Computed values

At the r2SCAN+rVV10 level, ZnEt2 adsorbed on hydroxylated rutile SnO2(110), with 4.7 terminal OH and 4.7 bridging OH per nm² (molecular adsorption, coverage 0.78 nm⁻²) (remark: the gap nearly closes, so it's sensitive to the cell and method; at best metastable, as a reacted form is lower in r2SCAN+rVV10) shows a net Bader charge of the adsorbate of 0.01 e and a shift in the local vacuum level above the surface upon adsorption of 0.18 eV. According to rev-vdW-DF2, PH* on Al/Cu-terminated θ-CuAl2(101) has a net Bader charge of the adsorbate of -1.06 e, a change in work function due to adsorption of one adsorbate per 1.41 nm² of -0.05 eV and an upper end of the adsorbate's harmonic vibrational spectrum of 2273 cm⁻¹.